Relaxed structures from a DFT study of these cases:
- bis(acetylacetonato)dicarbonylruthenium adsorbed on a full inhibitor layer of butanethiol (bound by BuSH → C4H9S* + ½ H2; 5.6 per nm²) on bare TiN(100)
- the reaction Ru(acac)2(CO)2 → C12H13O6Ru* + H* (by C-H scission, with the H going to the surface's N; Ru(acac)2(CO)2 = bis(acetylacetonato)dicarbonylruthenium) at a full inhibitor layer of butanethiol (bound by BuSH → C4H9S* + ½ H2; 5.6 per nm²) on bare TiN(100)
- the reaction [C4H9S]* + Ru(acac)2(CO)2 → [C4H9S]Ru(acac)2(CO)* + CO (Ru(acac)2(CO)2 = bis(acetylacetonato)dicarbonylruthenium) at a full inhibitor layer of butanethiol (bound by BuSH → C4H9S* + ½ H2; 5.6 per nm²) on bare TiN(100)
- bis(acetylacetonato)dicarbonylruthenium adsorbed on a full inhibitor layer of butanethiol (bound by BuSH → C4H9S* + ½ H2; 5.6 per nm²), less one molecule per cell, on bare TiN(100)
- the reaction [C4H9S]* + Ru(acac)2(CO)2 → [C4H9S]Ru(acac)2(CO)* + CO (Ru(acac)2(CO)2 = bis(acetylacetonato)dicarbonylruthenium) at a full inhibitor layer of butanethiol (bound by BuSH → C4H9S* + ½ H2; 5.6 per nm²), less one molecule per cell, on bare TiN(100)
- the reaction Ru(acac)2(CO)2 → C12H13O6Ru* + H* (by C-H scission, with the H going to the surface's N; Ru(acac)2(CO)2 = bis(acetylacetonato)dicarbonylruthenium) at a full inhibitor layer of butanethiol (bound by BuSH → C4H9S* + ½ H2; 5.6 per nm²), less one molecule per cell, on bare TiN(100)

They can include metastable forms and reference structures, such as a clean host or a free molecule. Learned potentials proposed many of the starting structures, and made any amorphous part.

A slab (C48H95N80O6RuS9Ti80), relaxed in r2SCAN+rVV10 with the first 80 atoms held:
319
Lattice="13.3585 0 0 0 13.3585 0 0 0 32.5" pbc="T T F"
N 0 0 6
N 6.679 0 6
Ti 4.676 0.668 6
Ti 11.355 0.668 6
N 2.672 1.336 6
N 9.351 1.336 6
Ti 0.668 2.004 6
Ti 7.347 2.004 6
N 5.343 2.672 6
N 12.023 2.672 6
Ti 3.34 3.34 6
Ti 10.019 3.34 6
N 1.336 4.008 6
N 8.015 4.008 6
Ti 6.011 4.676 6
Ti 12.691 4.676 6
N 4.008 5.343 6
N 10.687 5.343 6
Ti 2.004 6.011 6
Ti 8.683 6.011 6
N 0 6.679 6
N 6.679 6.679 6
Ti 4.676 7.347 6
Ti 11.355 7.347 6
N 2.672 8.015 6
N 9.351 8.015 6
Ti 0.668 8.683 6
Ti 7.347 8.683 6
N 5.343 9.351 6
N 12.023 9.351 6
Ti 3.34 10.019 6
Ti 10.019 10.019 6
N 1.336 10.687 6
N 8.015 10.687 6
Ti 6.011 11.355 6
Ti 12.691 11.355 6
N 4.008 12.023 6
N 10.687 12.023 6
Ti 2.004 12.691 6
Ti 8.683 12.691 6
Ti 0 0 8.112
Ti 6.679 0 8.112
N 4.676 0.668 8.112
N 11.355 0.668 8.112
Ti 2.672 1.336 8.112
Ti 9.351 1.336 8.112
N 0.668 2.004 8.112
N 7.347 2.004 8.112
Ti 5.343 2.672 8.112
Ti 12.023 2.672 8.112
N 3.34 3.34 8.112
N 10.019 3.34 8.112
Ti 1.336 4.008 8.112
Ti 8.015 4.008 8.112
N 6.011 4.676 8.112
N 12.691 4.676 8.112
Ti 4.008 5.343 8.112
Ti 10.687 5.343 8.112
N 2.004 6.011 8.112
N 8.683 6.011 8.112
Ti 0 6.679 8.112
Ti 6.679 6.679 8.112
N 4.676 7.347 8.112
N 11.355 7.347 8.112
Ti 2.672 8.015 8.112
Ti 9.351 8.015 8.112
N 0.668 8.683 8.112
N 7.347 8.683 8.112
Ti 5.343 9.351 8.112
Ti 12.023 9.351 8.112
N 3.34 10.019 8.112
N 10.019 10.019 8.112
Ti 1.336 10.687 8.112
Ti 8.015 10.687 8.112
N 6.011 11.355 8.112
N 12.691 11.355 8.112
Ti 4.008 12.023 8.112
Ti 10.687 12.023 8.112
N 2.004 12.691 8.112
N 8.683 12.691 8.112
Ti 4.695 0.655 10.213
Ti 11.374 0.672 10.218
N 2.678 1.336 10.234
Ti 0.652 1.996 10.208
Ti 7.363 2.022 10.239
Ti 10.023 3.321 10.245
Ti 5.997 4.662 10.244
Ti 12.7 4.685 10.222
N 10.681 5.346 10.239
Ti 1.981 6.004 10.238
Ti 8.664 6.025 10.209
Ti 4.682 7.335 10.24
Ti 11.337 7.372 10.219
Ti 0.678 8.689 10.223
Ti 7.328 8.678 10.235
Ti 3.332 10.001 10.23
Ti 10.024 10.033 10.219
Ti 12.677 11.345 10.229
Ti 6.027 11.358 10.221
Ti 2.019 12.666 10.202
Ti 8.674 12.7 10.243
N 6.686 0.012 10.268
N 9.362 1.331 10.278
N 5.342 2.666 10.274
N 12.026 2.68 10.261
Ti 3.339 3.361 10.255
N 1.329 4 10.274
N 8.016 4.015 10.277
N 3.993 5.346 10.282
N 6.671 6.668 10.274
N 13.343 6.692 10.265
N 2.673 7.998 10.272
N 9.337 8.032 10.261
N 5.336 9.352 10.269
N 12.025 9.351 10.263
N 1.331 10.686 10.263
N 8.019 10.683 10.268
N 4.019 12.005 10.257
N 10.683 12.037 10.267
N 0.012 13.341 10.261
N 11.445 0.694 12.246
Ti 2.691 1.334 12.213
N 0.713 1.935 12.239
Ti 10.678 5.347 12.221
N 8.726 6.055 12.238
N 2.079 12.699 12.222
N 4.624 0.62 12.253
N 7.421 2.04 12.293
N 5.94 4.641 12.312
N 12.651 4.743 12.29
N 1.905 5.98 12.291
N 11.274 7.34 12.275
N 4.725 7.371 12.279
N 0.718 8.71 12.264
N 7.276 8.653 12.295
N 3.274 9.98 12.293
N 10.075 10.059 12.252
N 12.631 11.329 12.298
N 6.072 11.386 12.255
N 8.619 12.667 12.297
Ti 6.67 0.04 12.369
Ti 9.391 1.336 12.389
Ti 5.346 2.665 12.387
Ti 12.063 2.667 12.375
N 3.325 3.328 12.445
N 10.036 3.346 12.424
Ti 1.276 3.998 12.366
Ti 8.023 4.025 12.392
Ti 3.971 5.335 12.4
Ti 6.692 6.646 12.382
Ti 13.323 6.723 12.366
Ti 2.683 7.983 12.373
Ti 9.328 8.06 12.367
Ti 12.031 9.34 12.373
Ti 5.336 9.366 12.379
Ti 1.333 10.706 12.37
Ti 8.025 10.681 12.374
Ti 4.033 11.98 12.356
Ti 10.683 12.054 12.377
Ti 0.036 13.317 12.365
S 10.287 0.115 14.492
S 6.087 1.473 14.529
S 13.325 2.988 14.531
S 7.677 5.422 14.542
S 3.552 6.701 14.529
S 12.901 8.161 14.537
S 8.928 9.493 14.508
S 4.935 10.783 14.515
S 0.982 12.165 14.493
H 3.97 0.347 14.782
H 12.044 4.968 14.955
H 1.333 5.921 15.085
H 8.072 12.735 15.141
H 5.54 4.546 15.218
H 10.693 7.425 15.225
H 6.752 8.694 15.192
H 2.76 9.956 15.176
H 12.157 11.433 15.208
H 10.384 3.234 15.301
H 3.498 2.728 15.399
C 4.637 0.898 15.459
C 12.328 4.102 15.564
C 2.27 6.035 15.642
C 6.474 4.767 15.744
C 11.651 7.581 15.733
C 7.712 8.845 15.697
C 3.716 10.11 15.688
C 13.121 11.584 15.706
C 9.024 12.894 15.66
H 2.592 5.038 15.958
H 8.073 7.862 16.01
H 4.081 9.125 15.993
H 9.355 11.922 16.034
C 11.095 3.392 16.118
H 6.871 3.817 16.115
H 11.993 6.616 16.107
H 0.102 10.607 16.057
H 4.995 0.167 16.189
C 3.88 2.022 16.151
H 2.049 0.919 16.324
H 8.468 1.477 16.389
H 12.974 4.465 16.368
H 12.642 0.176 16.467
H 11.391 2.392 16.454
H 5.831 6.676 16.482
H 1.695 7.916 16.49
H 11.069 9.485 16.546
H 7.129 10.728 16.555
H 3.087 11.965 16.562
C 8.879 0.543 16.788
H 4.569 2.592 16.784
C 2.089 6.957 16.84
C 6.231 5.741 16.887
C 11.501 8.544 16.901
C 7.559 9.778 16.89
C 3.548 11.029 16.89
C 12.991 12.571 16.856
C 2.722 1.479 16.982
H 1.495 3.253 16.977
H 10.196 5.161 16.985
H 9.874 0.781 17.18
C 10.415 4.127 17.273
H 3.073 7.161 17.274
H 12.496 8.781 17.295
H 8.552 10.007 17.297
H 4.538 11.284 17.289
H 0.623 12.748 17.292
H 4.325 4.905 17.423
H 7.185 5.98 17.37
H 9.442 3.656 17.454
H 0.173 6.241 17.501
H 11.062 11.876 17.504
H 9.645 7.731 17.64
H 5.7 8.953 17.588
H 1.713 10.161 17.604
H 7.001 13.187 17.571
H 3.116 0.758 17.71
C 1.939 2.566 17.7
C 8.014 0.042 17.936
C 5.263 5.175 17.921
C 1.175 6.385 17.918
C 12.049 12.066 17.941
C 10.646 7.962 18.022
C 6.695 9.174 17.991
C 2.709 10.399 17.996
H 1.533 5.392 18.21
H 1.122 2.145 18.295
H 5.675 4.246 18.334
H 11.071 7.003 18.342
H 7.119 8.211 18.294
H 3.155 9.441 18.288
H 12.407 11.099 18.311
H 8.415 12.446 18.297
H 2.582 3.147 18.368
H 12.199 4.585 18.453
C 11.231 4.089 18.561
H 11.558 0.654 18.749
H 4.515 7.06 18.705
H 7.488 1.981 18.768
H 11.431 3.053 18.851
H 0.712 8.271 18.891
H 10.131 9.864 18.938
H 6.149 11.051 18.941
H 2.117 12.25 18.965
C 7.973 1.05 19.074
H 4.893 2.106 19.124
C 4.973 6.136 19.065
C 11.918 13.041 19.1
C 1.082 7.276 19.151
C 10.542 8.892 19.224
C 6.568 10.078 19.211
C 2.582 11.295 19.221
H 8.983 1.308 19.399
H 10.705 4.573 19.386
H 5.889 6.421 19.582
H 2.061 7.402 19.62
H 3.566 11.509 19.648
H 12.883 13.205 19.588
O 8.509 6.017 19.73
H 11.527 9.07 19.664
H 7.546 10.259 19.665
H 4.299 5.689 19.8
H 7.441 0.671 19.949
H 0.405 6.852 19.896
H 11.216 12.678 19.854
H 9.898 8.469 19.998
H 5.923 9.632 19.971
H 1.976 10.826 19.999
H 4.916 0.589 20.053
C 4.686 1.656 20.092
H 3.618 1.75 20.307
C 8.058 5.422 20.603
O 6.139 3.358 20.791
H 11.05 1.756 20.908
C 5.491 2.332 21.169
O 8.713 2.905 21.723
H 10.002 0.739 21.881
C 10.652 1.613 21.916
Ru 7.376 4.447 22.026
C 9.847 2.822 22.293
C 6.081 5.748 22.336
C 5.441 1.794 22.462
H 4.839 0.903 22.584
H 11.483 1.438 22.595
O 5.299 6.558 22.551
C 10.386 3.742 23.2
O 8.638 5.37 23.353
C 6.076 2.289 23.603
H 11.367 3.514 23.593
O 6.82 3.321 23.663
C 9.778 4.907 23.679
H 10.592 6.765 24.329
C 10.499 5.743 24.699
H 5.323 0.657 24.81
C 5.892 1.578 24.913
H 11.484 5.349 24.935
H 6.871 1.36 25.341
H 5.379 2.242 25.612
H 9.899 5.786 25.61

A slab (C48H95N80O6RuS9Ti80), relaxed in r2SCAN+rVV10 with the first 80 atoms held:
319
Lattice="13.3585 0 0 0 13.3585 0 0 0 32.5" pbc="T T F"
N 0 0 6
N 6.679 0 6
Ti 4.676 0.668 6
Ti 11.355 0.668 6
N 2.672 1.336 6
N 9.351 1.336 6
Ti 0.668 2.004 6
Ti 7.347 2.004 6
N 5.343 2.672 6
N 12.023 2.672 6
Ti 3.34 3.34 6
Ti 10.019 3.34 6
N 1.336 4.008 6
N 8.015 4.008 6
Ti 6.011 4.676 6
Ti 12.691 4.676 6
N 4.008 5.343 6
N 10.687 5.343 6
Ti 2.004 6.011 6
Ti 8.683 6.011 6
N 0 6.679 6
N 6.679 6.679 6
Ti 4.676 7.347 6
Ti 11.355 7.347 6
N 2.672 8.015 6
N 9.351 8.015 6
Ti 0.668 8.683 6
Ti 7.347 8.683 6
N 5.343 9.351 6
N 12.023 9.351 6
Ti 3.34 10.019 6
Ti 10.019 10.019 6
N 1.336 10.687 6
N 8.015 10.687 6
Ti 6.011 11.355 6
Ti 12.691 11.355 6
N 4.008 12.023 6
N 10.687 12.023 6
Ti 2.004 12.691 6
Ti 8.683 12.691 6
Ti 0 0 8.112
Ti 6.679 0 8.112
N 4.676 0.668 8.112
N 11.355 0.668 8.112
Ti 2.672 1.336 8.112
Ti 9.351 1.336 8.112
N 0.668 2.004 8.112
N 7.347 2.004 8.112
Ti 5.343 2.672 8.112
Ti 12.023 2.672 8.112
N 3.34 3.34 8.112
N 10.019 3.34 8.112
Ti 1.336 4.008 8.112
Ti 8.015 4.008 8.112
N 6.011 4.676 8.112
N 12.691 4.676 8.112
Ti 4.008 5.343 8.112
Ti 10.687 5.343 8.112
N 2.004 6.011 8.112
N 8.683 6.011 8.112
Ti 0 6.679 8.112
Ti 6.679 6.679 8.112
N 4.676 7.347 8.112
N 11.355 7.347 8.112
Ti 2.672 8.015 8.112
Ti 9.351 8.015 8.112
N 0.668 8.683 8.112
N 7.347 8.683 8.112
Ti 5.343 9.351 8.112
Ti 12.023 9.351 8.112
N 3.34 10.019 8.112
N 10.019 10.019 8.112
Ti 1.336 10.687 8.112
Ti 8.015 10.687 8.112
N 6.011 11.355 8.112
N 12.691 11.355 8.112
Ti 4.008 12.023 8.112
Ti 10.687 12.023 8.112
N 2.004 12.691 8.112
N 8.683 12.691 8.112
Ti 4.695 0.655 10.213
Ti 11.373 0.672 10.218
N 2.678 1.336 10.234
Ti 0.652 1.997 10.208
Ti 7.363 2.023 10.24
Ti 10.023 3.321 10.246
Ti 5.997 4.662 10.244
Ti 12.7 4.685 10.222
N 10.681 5.346 10.239
Ti 1.981 6.004 10.238
Ti 8.664 6.024 10.21
Ti 4.682 7.335 10.24
Ti 11.337 7.372 10.22
Ti 0.678 8.689 10.224
Ti 7.329 8.678 10.236
Ti 3.332 10.001 10.231
Ti 10.024 10.034 10.22
Ti 12.677 11.345 10.23
Ti 6.027 11.357 10.222
Ti 2.019 12.666 10.202
Ti 8.675 12.7 10.244
N 6.686 0.012 10.268
N 9.361 1.331 10.279
N 5.342 2.666 10.274
N 12.026 2.68 10.261
Ti 3.339 3.361 10.255
N 1.329 4.001 10.273
N 8.016 4.015 10.277
N 3.993 5.346 10.281
N 6.671 6.669 10.274
N 13.343 6.692 10.265
N 2.673 7.999 10.273
N 9.337 8.032 10.261
N 5.336 9.352 10.269
N 12.025 9.351 10.264
N 1.331 10.685 10.263
N 8.019 10.684 10.269
N 4.019 12.005 10.257
N 10.683 12.036 10.268
N 0.012 13.341 10.261
N 11.445 0.694 12.248
Ti 2.692 1.334 12.213
N 0.713 1.936 12.239
Ti 10.677 5.347 12.222
N 8.725 6.055 12.239
N 2.079 12.699 12.221
N 4.623 0.62 12.251
N 7.421 2.039 12.294
N 5.94 4.641 12.31
N 12.65 4.743 12.29
N 1.905 5.98 12.291
N 11.275 7.341 12.275
N 4.725 7.371 12.279
N 0.718 8.71 12.264
N 7.277 8.653 12.295
N 3.274 9.98 12.292
N 10.075 10.059 12.253
N 12.632 11.33 12.299
N 6.072 11.385 12.255
N 8.62 12.667 12.298
Ti 6.669 0.04 12.369
Ti 9.391 1.336 12.389
Ti 5.346 2.664 12.386
Ti 12.062 2.667 12.375
N 3.325 3.327 12.444
N 10.037 3.346 12.423
Ti 1.275 3.999 12.365
Ti 8.023 4.025 12.393
Ti 3.971 5.335 12.399
Ti 6.693 6.645 12.38
Ti 13.323 6.722 12.365
Ti 2.683 7.983 12.372
Ti 9.327 8.06 12.367
Ti 12.032 9.34 12.374
Ti 5.336 9.366 12.379
Ti 1.333 10.707 12.37
Ti 8.025 10.681 12.374
Ti 4.033 11.979 12.356
Ti 10.682 12.055 12.378
Ti 0.035 13.317 12.364
S 10.283 0.117 14.499
S 6.084 1.468 14.527
S 13.324 2.986 14.53
S 7.673 5.417 14.543
S 3.553 6.698 14.53
S 12.901 8.159 14.537
S 8.925 9.493 14.51
S 4.934 10.781 14.515
S 0.985 12.166 14.491
H 3.96 0.352 14.775
H 12.033 4.961 14.955
H 1.329 5.933 15.082
H 8.066 12.734 15.13
H 5.534 4.539 15.209
H 10.684 7.445 15.219
H 6.75 8.691 15.189
H 2.757 9.961 15.175
H 12.159 11.433 15.201
H 10.384 3.22 15.315
H 3.495 2.722 15.412
C 4.633 0.893 15.455
C 12.326 4.098 15.565
C 2.267 6.033 15.639
C 6.467 4.757 15.739
C 11.645 7.585 15.728
C 7.709 8.842 15.696
C 3.714 10.109 15.687
C 13.122 11.582 15.701
C 9.011 12.901 15.659
H 2.58 5.031 15.948
H 8.07 7.859 16.007
H 4.075 9.122 15.989
H 9.34 11.933 16.044
C 11.101 3.381 16.127
H 6.863 3.805 16.104
H 11.972 6.612 16.096
H 0.103 10.604 16.051
H 4.988 0.152 16.176
C 3.888 2.017 16.159
H 2.077 0.885 16.374
H 8.459 1.494 16.36
H 12.974 4.467 16.365
H 12.647 0.174 16.463
H 11.404 2.381 16.459
H 5.824 6.663 16.486
H 1.731 7.921 16.497
H 11.086 9.492 16.549
H 7.123 10.722 16.557
H 3.098 11.967 16.566
C 8.842 0.556 16.778
H 4.586 2.585 16.783
C 2.095 6.948 16.843
H 1.464 3.212 16.947
C 6.223 5.725 16.886
C 11.507 8.544 16.901
C 7.553 9.772 16.892
C 3.551 11.025 16.891
C 12.99 12.567 16.852
C 2.743 1.477 17.01
H 10.184 5.139 16.998
H 9.825 0.783 17.207
C 10.426 4.11 17.288
H 3.076 7.122 17.294
H 12.505 8.768 17.295
H 8.544 10 17.301
H 4.542 11.271 17.293
H 0.619 12.739 17.295
H 4.311 4.899 17.418
H 7.177 5.96 17.371
H 9.465 3.623 17.486
H 0.147 6.292 17.467
H 11.055 11.873 17.483
H 6.932 13.203 17.472
H 9.643 7.747 17.633
H 5.69 8.951 17.583
H 1.708 10.172 17.601
C 1.944 2.575 17.693
H 3.153 0.789 17.759
C 7.921 0.07 17.889
C 5.253 5.155 17.917
C 1.147 6.392 17.9
C 12.038 12.064 17.929
C 10.645 7.967 18.018
C 6.686 9.164 17.988
C 2.705 10.4 17.994
H 1.464 5.38 18.179
H 1.155 2.164 18.329
H 2.586 3.208 18.312
H 5.657 4.218 18.318
H 11.06 7.003 18.335
H 7.105 8.196 18.284
H 3.143 9.438 18.285
H 12.393 11.098 18.304
H 8.306 12.482 18.286
H 12.207 4.633 18.445
C 11.263 4.095 18.563
H 11.54 0.653 18.726
H 7.358 2.026 18.654
H 4.543 7.047 18.722
H 11.512 3.066 18.84
H 0.747 8.278 18.899
H 10.138 9.867 18.942
C 7.806 1.092 19.009
H 6.15 11.036 18.953
H 2.127 12.254 18.965
C 4.975 6.107 19.072
C 1.07 7.264 19.147
C 11.896 13.041 19.084
C 10.545 8.892 19.223
C 6.564 10.059 19.214
C 2.584 11.295 19.221
H 4.976 2.024 19.319
H 8.789 1.345 19.414
H 10.731 4.548 19.401
O 8.555 6.085 19.616
H 5.894 6.359 19.601
H 2.045 7.34 19.634
H 3.57 11.501 19.648
H 12.856 13.206 19.582
H 11.531 9.065 19.664
H 7.544 10.23 19.67
H 7.198 0.727 19.84
H 4.287 5.666 19.797
H 11.186 12.68 19.832
H 0.362 6.856 19.873
H 9.901 8.468 19.996
H 5.918 9.61 19.972
H 1.974 10.83 19.998
C 4.558 1.939 20.321
H 3.61 2.484 20.334
C 8.146 5.519 20.528
H 4.349 0.895 20.551
H 10.99 1.725 20.79
O 6.181 3.527 20.875
C 5.488 2.561 21.326
O 8.777 3.005 21.69
C 10.669 1.642 21.831
H 9.992 0.789 21.888
Ru 7.515 4.605 22.011
C 9.933 2.893 22.209
C 6.278 5.954 22.338
H 11.544 1.469 22.453
O 5.525 6.793 22.549
C 5.48 2.068 22.638
H 4.833 1.222 22.827
C 10.551 3.817 23.06
O 8.877 5.517 23.244
H 11.541 3.562 23.411
C 10.014 5.02 23.528
C 6.213 2.555 23.724
O 7.013 3.544 23.709
H 10.885 6.876 24.102
C 10.816 5.857 24.484
H 11.814 5.457 24.646
H 5.31 1.117 25.067
C 6.089 1.875 25.057
H 7.045 1.408 25.304
H 10.289 5.907 25.439
H 5.891 2.622 25.827

A slab (C47H95N80O5RuS9Ti80), relaxed in r2SCAN+rVV10 with the first 80 atoms held:
317
Lattice="13.3585 0 0 0 13.3585 0 0 0 32.5" pbc="T T F"
N 0 0 6
N 6.679 0 6
Ti 4.676 0.668 6
Ti 11.355 0.668 6
N 2.672 1.336 6
N 9.351 1.336 6
Ti 0.668 2.004 6
Ti 7.347 2.004 6
N 5.343 2.672 6
N 12.023 2.672 6
Ti 3.34 3.34 6
Ti 10.019 3.34 6
N 1.336 4.008 6
N 8.015 4.008 6
Ti 6.011 4.676 6
Ti 12.691 4.676 6
N 4.008 5.343 6
N 10.687 5.343 6
Ti 2.004 6.011 6
Ti 8.683 6.011 6
N 0 6.679 6
N 6.679 6.679 6
Ti 4.676 7.347 6
Ti 11.355 7.347 6
N 2.672 8.015 6
N 9.351 8.015 6
Ti 0.668 8.683 6
Ti 7.347 8.683 6
N 5.343 9.351 6
N 12.023 9.351 6
Ti 3.34 10.019 6
Ti 10.019 10.019 6
N 1.336 10.687 6
N 8.015 10.687 6
Ti 6.011 11.355 6
Ti 12.691 11.355 6
N 4.008 12.023 6
N 10.687 12.023 6
Ti 2.004 12.691 6
Ti 8.683 12.691 6
Ti 0 0 8.112
Ti 6.679 0 8.112
N 4.676 0.668 8.112
N 11.355 0.668 8.112
Ti 2.672 1.336 8.112
Ti 9.351 1.336 8.112
N 0.668 2.004 8.112
N 7.347 2.004 8.112
Ti 5.343 2.672 8.112
Ti 12.023 2.672 8.112
N 3.34 3.34 8.112
N 10.019 3.34 8.112
Ti 1.336 4.008 8.112
Ti 8.015 4.008 8.112
N 6.011 4.676 8.112
N 12.691 4.676 8.112
Ti 4.008 5.343 8.112
Ti 10.687 5.343 8.112
N 2.004 6.011 8.112
N 8.683 6.011 8.112
Ti 0 6.679 8.112
Ti 6.679 6.679 8.112
N 4.676 7.347 8.112
N 11.355 7.347 8.112
Ti 2.672 8.015 8.112
Ti 9.351 8.015 8.112
N 0.668 8.683 8.112
N 7.347 8.683 8.112
Ti 5.343 9.351 8.112
Ti 12.023 9.351 8.112
N 3.34 10.019 8.112
N 10.019 10.019 8.112
Ti 1.336 10.687 8.112
Ti 8.015 10.687 8.112
N 6.011 11.355 8.112
N 12.691 11.355 8.112
Ti 4.008 12.023 8.112
Ti 10.687 12.023 8.112
N 2.004 12.691 8.112
N 8.683 12.691 8.112
Ti 4.684 0.653 10.215
Ti 11.376 0.671 10.237
N 2.667 1.338 10.24
Ti 0.634 2.008 10.247
Ti 7.364 2.018 10.226
Ti 3.34 3.354 10.235
Ti 5.997 4.66 10.231
Ti 12.702 4.668 10.243
N 10.687 5.339 10.245
Ti 1.981 6.01 10.229
Ti 8.673 6.017 10.213
Ti 4.685 7.346 10.221
Ti 11.346 7.36 10.219
Ti 0.678 8.694 10.222
Ti 7.33 8.676 10.227
Ti 3.328 10.012 10.228
Ti 10.031 10.03 10.223
Ti 6.023 11.355 10.211
Ti 12.677 11.356 10.237
Ti 2.006 12.678 10.208
Ti 8.679 12.694 10.244
N 6.682 0.008 10.261
N 9.362 1.327 10.281
N 5.341 2.661 10.266
N 12.022 2.677 10.275
Ti 10.034 3.313 10.26
N 1.335 4.003 10.251
N 8.02 4.012 10.271
N 3.996 5.349 10.269
N 6.676 6.666 10.262
N 13.347 6.686 10.266
N 2.674 8.008 10.263
N 9.342 8.025 10.256
N 5.335 9.357 10.262
N 12.027 9.35 10.268
N 1.328 10.693 10.269
N 8.021 10.678 10.265
N 4.012 12.01 10.257
N 10.683 12.033 10.273
N 0.007 13.353 10.274
Ti 2.675 1.331 12.222
Ti 10.686 5.345 12.232
N 4.734 7.378 12.235
N 6.067 11.383 12.236
N 2.068 12.703 12.24
N 4.614 0.62 12.264
N 11.416 0.683 12.272
N 7.418 2.029 12.251
Ti 1.336 4.013 12.325
N 5.932 4.636 12.275
N 1.931 6.001 12.274
N 8.726 6.044 12.264
N 11.283 7.332 12.269
N 7.268 8.646 12.268
N 0.728 8.721 12.253
N 3.28 9.99 12.298
N 10.077 10.051 12.267
N 12.637 11.329 12.315
N 8.601 12.651 12.282
Ti 6.661 0.018 12.357
Ti 9.367 1.31 12.386
N 0.684 1.987 12.38
Ti 5.341 2.655 12.369
N 3.358 3.33 12.375
N 10.01 3.34 12.405
Ti 8.015 4.023 12.378
N 12.685 4.707 12.37
Ti 3.989 5.359 12.36
Ti 6.689 6.646 12.363
Ti 13.347 6.709 12.367
Ti 2.684 8.004 12.367
Ti 9.329 8.035 12.358
Ti 12.033 9.328 12.367
Ti 5.333 9.381 12.37
Ti 1.329 10.727 12.366
Ti 8.029 10.665 12.357
Ti 4.026 11.991 12.364
Ti 10.682 12.04 12.412
Ti 0.025 13.336 12.403
Ti 12.051 2.678 12.454
S 6.229 1.501 14.466
O 1.567 3.913 14.472
S 7.496 5.354 14.526
S 3.626 6.871 14.469
S 12.948 8.079 14.501
S 8.875 9.324 14.482
S 4.981 10.87 14.517
S 10.187 13.325 14.525
S 0.907 12.304 14.568
H 10.21 4.27 14.762
S 11.96 2.637 15.017
H 5.287 4.493 14.992
H 10.819 7.049 14.97
H 6.616 8.634 15.005
H 12.208 11.224 15.202
H 4.261 0.339 15.309
H 1.434 6.304 15.3
H 2.849 10.133 15.398
H 8.049 12.576 15.414
C 1.137 3.435 15.463
C 7.572 8.626 15.541
C 10.691 3.794 15.62
C 6.195 4.64 15.59
C 11.723 7.259 15.556
C 4.951 1.095 15.699
C 2.436 6.349 15.732
H 7.828 7.582 15.723
C 12.942 11.843 15.73
C 9.092 12.523 15.746
C 3.872 10.172 15.784
H 9.38 11.47 15.754
H 4.383 2.015 15.885
H 8.885 2.642 15.886
H 6.55 3.651 15.884
H 12.161 6.303 15.86
H 4.21 9.144 15.927
H 2.718 5.342 16.035
H 12.44 12.775 16.005
H 11.219 4.558 16.187
C 9.665 3.103 16.504
H 5.497 6.46 16.489
H 11.057 9.084 16.465
H 7.044 10.388 16.642
H 2.064 8.249 16.655
H 0.371 10.109 16.731
Ru 0.276 2.597 16.766
C 5.908 5.498 16.809
C 11.381 8.088 16.781
C 7.491 9.408 16.838
H 5.979 12.959 16.844
C 2.468 7.272 16.932
C 5.642 0.633 16.976
H 10.164 2.288 17.031
H 8.614 4.909 16.978
H 9.363 7.417 17.039
C 0.096 11.142 16.976
H 3.404 11.895 16.984
H 6.553 1.226 17.109
C 3.942 10.949 17.096
C 9.279 13.117 17.144
H 8.74 0.705 17.223
H 3.507 7.43 17.234
H 8.507 9.596 17.191
H 6.849 5.72 17.319
H 4.986 11.201 17.31
H 0.988 11.652 17.348
H 10.34 13.343 17.303
H 3.961 4.75 17.384
H 12.288 8.226 17.379
C 9.054 4.064 17.512
C 10.294 7.419 17.611
H 5.702 8.487 17.588
O 12.868 4.201 17.715
H 10.555 6.368 17.74
H 11.44 10.821 17.684
C 4.964 4.837 17.811
H 0.641 6.579 17.761
H 7.203 3.001 17.853
C 6.724 8.677 17.929
H 5.292 3.812 18.005
O 12.612 1.344 18.075
H 9.861 4.49 18.115
C 1.684 6.666 18.08
H 7.177 7.693 18.085
H 2.326 9.937 18.077
H 9.298 11.2 18.091
C 12.396 11.189 18.074
H 7.73 11.97 18.095
H 3.893 0.155 18.171
C 4.787 0.78 18.225
O 1.762 2.391 18.167
H 2.035 5.641 18.23
C 8.798 12.162 18.229
H 4.415 1.807 18.261
H 3.886 9.193 18.322
C 3.377 10.159 18.272
H 12.244 12.238 18.338
C 8.035 3.409 18.426
H 10.913 2.995 18.894
H 4.697 6.668 18.943
H 9.866 9.132 18.877
H 8.478 2.58 18.979
C 13.138 4.431 18.958
C 10.073 8.063 18.971
C 4.911 5.613 19.122
H 12.379 6.419 19.069
H 12.789 9.332 19.125
H 6.304 10.443 19.107
H 7.626 4.115 19.152
C 6.702 9.438 19.246
C 12.256 1.384 19.314
C 1.714 2.905 19.318
H 1.333 8.413 19.332
C 12.785 10.406 19.317
O 1.341 13.087 19.257
C 1.775 7.42 19.399
H 6.032 12.833 19.431
C 5.583 0.469 19.485
H 11.211 5.183 19.505
H 9.232 7.605 19.497
H 6.396 1.188 19.619
C 12.259 5.47 19.59
H 5.871 5.564 19.642
H 10.954 7.97 19.608
H 0.428 10.689 19.646
C 3.495 10.863 19.613
H 2.951 11.806 19.592
C 9.061 12.641 19.647
C 11.091 2.266 19.676
C 0.761 3.851 19.738
H 2.813 7.547 19.71
H 7.708 9.539 19.657
H 8.568 0.238 19.842
H 10.198 1.649 19.776
H 4.141 5.232 19.796
H 10.133 12.761 19.826
H 4.533 11.059 19.879
H 3.717 2.954 20.044
H 6.081 8.935 19.99
H 12.09 10.59 20.141
H 2.909 1.397 20.197
H 1.26 6.877 20.195
C 12.823 0.654 20.342
C 2.768 2.471 20.291
C 0.685 13.271 20.285
H 4.96 0.494 20.382
H 3.065 10.244 20.408
H 8.677 11.926 20.378
H 11.251 2.77 20.629
H 12.506 5.609 20.64
H 0.816 4.173 20.767
H 12.355 0.766 21.314
H 2.499 2.736 21.312
H 2.269 12.617 21.597
C 1.185 12.723 21.616
H 0.757 11.729 21.777
H 0.886 13.35 22.457
